Computed values

## Sr2IrZn in P21/m
r²SCAN results
near-Fermi-level density of states (DOS, window half-width ≈ 0.2 eV): 0.376 states/eV per atom